Calculated properties

r2SCAN predicts that NbSb2 (space group C2/m) (-2.4% biaxial strain in the (010) plane) has a largest Sb–ligand distance in the first coordination shell of 3.025 Å and a relative change in the (010) interplanar spacing of 1.959 %.
r2SCAN+D4 predicts that trigonal ordered In0.5Ga0.5S0.25Se0.75 (space group P3m1) (+0.5% [1-100] uniaxial strain) has a total energy per atom referenced to zero strain of 0.152 meV/atom and a uniaxial normal stress (compression negative) of 0.370 GPa.